When Ni4MnGe3 (I4/mmm) is calculated with SevenNet-0 (machine-learned potential), the lowest optical phonon frequency at Γ (imaginary shown as negative) is -98.21 1/cm.

When Cu2WS2Se2 (P2) is calculated with GLLB-SC, the calculated minimum vertical band gap is 2.130 eV.

When LiAl5S8 (F-43m) is calculated with AM05, the heat of formation is -1.11 eV per atom.

We ran PBE+D3(BJ) on AsF5 (I4/m) (at 1.5 GPa) and found that its dilatation ΔV/V is -8.886 %.

When AgAu2Sn (Pmm2) (+3.6% uniaxial strain along [010], other dimensions held) is calculated with r²SCAN+rVV10, the density of electronic states g(E) within roughly 0.2 eV on either side of the Fermi level is 0.288 states/eV per atom.

We ran GGA-PBE on TaZn2 (Fd-3m) (+0.5% uniaxial strain along [111]) and found that its a is 7.104 angstrom, its D_calc is 11.55 g cm⁻³, its mean NN distance is 2.652 angstrom, its shortest Zn–neighbor distance in the first coordination shell is 2.506 angstrom, its largest Zn–ligand distance in the first coordination shell is 2.517 angstrom and its mean transverse normal strain is -0.123 %.

We ran HSE06@PBE on CdHfO3 (C2/m) and found that its calculated band gap is 4.10 eV.

When ScGa3B3 (R3m) is calculated with GGA-PBE (remark: doubtful: it includes the strain energy of another functional's geometry), the heat of formation is 0.27 eV per atom.